According to a mean-field microkinetic model on r²SCAN+rVV10//rev-vdW-DF2 (worse than guessing on published processes), thermal ALD of Al3Ti on Al-terminated Al3Ti(110) using TiF4, Al(CH3)3 and H2 in sequence (doses: 10 Pa for 2 s then 100 Pa for 10 s then 100 Pa for 10 s, with 5 s purges) (remark: this model missed its lab check; saturation is unsure, as dense layers rebuild the surface; self-limited growth, with solid TiC favoured; the amount may depend on the film's assumed reach) has a net Al growth per cycle (300 °C) of 6.2 atoms/nm² and a net Ti growth per cycle (300 °C) of 2.4 atoms/nm².